Relaxed structures from a DFT study of WF6 adsorbed on Si-terminated tetragonal WSi2(112) precovered with 4.8 CH3 per nm²

They can include metastable forms and reference structures, such as a clean host or a free molecule. Learned potentials proposed many of the starting structures, and made any amorphous part.

A slab (C6F6H18Si60W25, net moment 0.3 μB), relaxed in rev-vdW-DF2 with the first 48 atoms held:
115
Lattice="12.8777 0 0 -3.2607 9.6582 0 0 0 27.5" pbc="T T F"
Si 3.079 3.092 6
Si 9.518 3.092 6
Si -0.154 6.311 6
Si 6.285 6.311 6
Si 3.051 9.531 6
Si 9.49 9.531 6
Si 5.51 2.3 6.67
Si 11.949 2.3 6.67
Si 2.276 5.519 6.67
Si 8.715 5.519 6.67
Si -0.957 8.739 6.67
Si 5.482 8.739 6.67
W 1.479 1.485 7.322
W 7.918 1.485 7.322
W 4.685 4.705 7.322
W 11.124 4.705 7.322
W 1.451 7.924 7.322
W 7.89 7.924 7.322
Si 3.887 0.671 7.973
Si 10.326 0.671 7.973
Si 0.654 3.89 7.973
Si 7.093 3.89 7.973
Si 3.86 7.109 7.973
Si 10.299 7.109 7.973
Si 3.085 3.098 8.643
Si 9.524 3.098 8.643
Si -0.148 6.317 8.643
Si 6.29 6.317 8.643
Si 3.057 9.537 8.643
Si 9.496 9.537 8.643
W 5.493 2.283 9.294
W 11.932 2.283 9.294
W 2.26 5.503 9.294
W 8.699 5.503 9.294
W -0.973 8.722 9.294
W 5.465 8.722 9.294
Si 1.462 1.468 9.946
Si 7.901 1.468 9.946
Si 4.668 4.688 9.946
Si 11.107 4.688 9.946
Si 1.435 7.907 9.946
Si 7.874 7.907 9.946
Si 3.893 0.676 10.616
Si 10.332 0.676 10.616
Si 0.66 3.896 10.616
Si 7.099 3.896 10.616
Si 3.866 7.115 10.616
Si 10.304 7.115 10.616
W 3.085 3.101 11.256
W 9.525 3.101 11.258
W -0.147 6.319 11.261
W 6.292 6.319 11.256
W 3.059 9.54 11.257
W 9.497 9.539 11.255
Si 5.51 2.303 11.889
Si 11.947 2.304 11.892
Si 2.275 5.522 11.89
Si 8.718 5.52 11.892
Si -0.956 8.739 11.89
Si 5.482 8.741 11.888
Si 1.452 1.46 12.794
Si 7.893 1.463 12.798
Si 4.657 4.681 12.797
Si 11.099 4.683 12.812
Si 1.425 7.9 12.803
Si 7.864 7.9 12.791
W 3.907 0.692 13.135
W 10.346 0.69 13.137
W 0.675 3.909 13.141
W 7.111 3.911 13.137
W 3.88 7.131 13.135
W 10.317 7.132 13.141
Si 3.045 3.056 13.867
Si 9.482 3.059 13.872
Si -0.188 6.28 13.883
Si 6.247 6.28 13.866
Si 3.017 9.499 13.869
Si 9.453 9.497 13.865
Si 12.015 2.323 14.521
Si 5.55 2.352 14.515
Si 2.34 5.552 14.515
Si 8.727 5.597 14.52
Si -0.932 8.812 14.516
Si 5.525 8.789 14.515
C 5.538 2.342 16.414
C 11.984 2.279 16.415
C 2.419 5.528 16.407
C 8.685 5.569 16.414
C 5.517 8.779 16.413
C -0.963 8.894 16.407
H 2.127 0.281 16.712
H 3.466 5.371 16.714
H 8.555 0.134 16.784
H 11.358 1.458 16.792
H 4.829 1.605 16.818
H 6.549 2.11 16.784
H 0.131 2.165 16.805
H 11.589 3.234 16.791
H 5.266 3.343 16.784
H 1.791 4.737 16.839
H 7.861 4.948 16.793
H 9.638 5.168 16.79
H 2.092 6.501 16.807
H 8.578 6.595 16.803
H 4.776 8.075 16.818
H -1.749 8.258 16.837
H 6.518 8.499 16.781
H 0.012 8.579 16.811
F -0.805 5.666 17.245
F 0.551 7.035 19.04
F 0.557 4.386 19.108
W -0.766 5.708 19.135
F -2.099 7.02 19.104
F 10.794 4.38 19.153
F -0.725 5.752 20.993

A slab (C6F6H18Si60W25, net moment 0.8 μB), relaxed in rev-vdW-DF2 with the first 48 atoms held:
115
Lattice="12.8777 0 0 -3.2607 9.6582 0 0 0 27.5" pbc="T T F"
Si 3.079 3.092 6
Si 9.518 3.092 6
Si -0.154 6.311 6
Si 6.285 6.311 6
Si 3.051 9.531 6
Si 9.49 9.531 6
Si 5.51 2.3 6.67
Si 11.949 2.3 6.67
Si 2.276 5.519 6.67
Si 8.715 5.519 6.67
Si -0.957 8.739 6.67
Si 5.482 8.739 6.67
W 1.479 1.485 7.322
W 7.918 1.485 7.322
W 4.685 4.705 7.322
W 11.124 4.705 7.322
W 1.451 7.924 7.322
W 7.89 7.924 7.322
Si 3.887 0.671 7.973
Si 10.326 0.671 7.973
Si 0.654 3.89 7.973
Si 7.093 3.89 7.973
Si 3.86 7.109 7.973
Si 10.299 7.109 7.973
Si 3.085 3.098 8.643
Si 9.524 3.098 8.643
Si -0.148 6.317 8.643
Si 6.29 6.317 8.643
Si 3.057 9.537 8.643
Si 9.496 9.537 8.643
W 5.493 2.283 9.294
W 11.932 2.283 9.294
W 2.26 5.503 9.294
W 8.699 5.503 9.294
W -0.973 8.722 9.294
W 5.465 8.722 9.294
Si 1.462 1.468 9.946
Si 7.901 1.468 9.946
Si 4.668 4.688 9.946
Si 11.107 4.688 9.946
Si 1.435 7.907 9.946
Si 7.874 7.907 9.946
Si 3.893 0.676 10.616
Si 10.332 0.676 10.616
Si 0.66 3.896 10.616
Si 7.099 3.896 10.616
Si 3.866 7.115 10.616
Si 10.304 7.115 10.616
W 9.512 3.084 11.231
W -0.133 6.333 11.24
W 9.494 9.539 11.249
W 3.087 3.102 11.255
W 6.29 6.32 11.255
W 3.059 9.541 11.265
Si 5.518 2.299 11.9
Si 11.915 2.33 11.887
Si 2.274 5.521 11.888
Si 8.743 5.484 11.892
Si -0.958 8.741 11.882
Si 5.475 8.751 11.856
Si 1.441 1.456 12.789
Si 7.942 1.526 12.776
Si 4.66 4.68 12.792
Si 1.426 7.904 12.794
Si 7.877 7.893 12.757
W 3.896 0.695 13.136
W 10.364 0.695 13.148
W 0.667 3.907 13.129
W 7.113 3.925 13.146
Si 10.978 4.557 13.059
W 10.319 7.123 13.129
W 3.88 7.131 13.156
Si -0.21 6.255 13.819
Si 3.033 3.06 13.856
Si 6.25 6.277 13.86
Si 3.007 9.528 13.859
Si 9.472 9.473 13.851
Si 9.371 2.949 14.331
Si 5.549 8.77 14.365
Si 12.069 2.257 14.498
Si 5.485 2.41 14.533
Si 2.304 5.558 14.524
Si 8.708 5.609 14.498
Si -0.909 8.775 14.511
C 9.114 2.684 16.217
F 5.556 8.821 16.179
C -0.544 2.222 16.382
C 5.375 2.359 16.431
C 2.179 5.426 16.41
C 8.701 5.886 16.379
C -0.893 8.743 16.409
H 9.264 1.627 16.475
H 8.098 2.982 16.506
H 0.524 2.013 16.556
H 8.519 6.959 16.55
H 1.46 4.643 16.689
H 2.108 0.082 16.798
H 4.452 1.854 16.751
H -0.764 3.207 16.822
H 9.818 3.28 16.815
H 5.386 3.385 16.834
H 3.166 5.187 16.835
H 9.688 5.642 16.802
H 1.855 6.388 16.833
H -1.599 8.006 16.817
H 0.126 8.503 16.756
H 11.729 1.456 16.888
H 6.231 1.812 16.853
H 7.927 5.309 16.902
F 5.222 6.374 17.337
F 3.291 8.235 17.447
W 5.053 8.11 18.079
F 6.896 8.129 18.391
F 8.206 0.249 18.626
F 4.578 7.454 19.754
